Computed values

| compound | symmetry | case | functional | remark | result |
|---|---|---|---|---|---|
| Pt4S3Se3Te2 | P1 | Bi-for-Te substitution (Bi_Te) (site 1 of 2), on 1 of 4 sublattice sites | vdW-DF | - | density of states within about 0.4 eV of the Fermi level 0.347 states/eV per atom |
| LiCsBr2 | Immm | - | HSE06 | - | theoretical band gap 5.45 eV |
| GaZrSe | P4/nmm | neutral Ga self-interstitial (Ga_i), 24-site supercell, all Δμ = 0 relative to the elemental phases | LDA | doubtful: it includes the strain energy of another functional's geometry | defect formation energy 0.24 eV |
| BiNbMg14 | P-6m2 | neutral Mg vacancy (V_Mg) (next to 12 Mg), supercell of 48 atoms | LDA | - | density of states within about 0.4 eV of the Fermi level 0.498 states/eV per atom |